First-principles data

| Compound | Space group | System | Functional | Result | expt. |
|---|---|---|---|---|---|
| ZrO2 | P63/mmc | - | DFT-HSE06 | calculated band gap 2.01 eV | ZrO2 (phase not stated): band gap = 5.7 eV (approximate) |
| MgBeO2 | P41212 | - | DFT-r2SCAN | net magnetic moment 0.00 μB/atom | - |
| BeCrV5Nb2B4(100) slab | P4/mcc | no spin | DFT-r2SCAN | work function 4.05 eV | - |
| NiFeAs | P4/nmm | double counting: fixed, bands: r2scan, kelvin: 600 | r2SCAN+DMFT at 600 K with a fixed double counting, paramagnetic | paramagnet's gap by DMFT 0.0 eV; paramagnet's largest lasting local moment along one axis by DMFT 1.06 μB; largest instantaneous local moment along one axis by DMFT 1.97 μB | - |